DFT results

HSEsol gives Ra2SnBr3Cl3 (P212121) a calculated band gap of 4.39 eV.

DFT (PBE) gives monoclinic RbEu2O(BO3) (C2/c, No. 15) a calculated band gap of 0.15 eV.

HSE06 hybrid DFT predicts that hexagonal CsRuO3 (P63/mmc, No. 194) has a calculated band gap of 2.65 eV.

DD-r²SCANH with spin-orbit coupling predicts that LiCuIn2Te4 (I-4) has a calculated band gap of 1.45 eV.

r2SCAN meta-GGA gives Ba7O2(O2)5 (I4/mmm) a calculated band gap of 1.83 eV.

DD-r²SCANH with spin-orbit coupling gives tetragonal ZnBeSe2 (I-42d, No. 122) a calculated band gap of 3.94 eV.

DFT (PBE) gives orthorhombic ReOsIr (Pnma, No. 62) a calculated band gap of 0.00 eV.

r2SCAN meta-GGA predicts that cubic Ta2TcRh (Fm-3m, No. 225) has a calculated band gap of 0.00 eV.

r²SCAN+rVV10 predicts that monoclinic cupric ferrite (C2/c, No. 15) has a calculated band gap of 0.60 eV.

r²SCAN+rVV10 gives monoclinic RbGdSiS4 (P21, No. 4) a calculated band gap of 3.01 eV.

r²SCAN+rVV10 predicts that triclinic MgSO3·5H2O (P1, No. 1) has a calculated band gap of 5.18 eV.

r2SCAN meta-GGA gives tetragonal KCuNiSe2 (I-4m2, No. 119) a calculated band gap of 0.00 eV.

r²SCAN+rVV10 gives rhombohedral Na4AgBr5 (R-3m, No. 166) a calculated band gap of 3.28 eV.

r2SCAN meta-GGA predicts that rhombohedral Cd2ZrSnO6 (R3, No. 146) has a calculated band gap of 2.71 eV.

HSE06 hybrid DFT predicts that orthorhombic HfClF3 (Fmmm, No. 69) has a calculated band gap of 4.67 eV.

r2SCAN meta-GGA predicts that Li17Sr2 (P6/mmm) has a calculated band gap of 0.00 eV.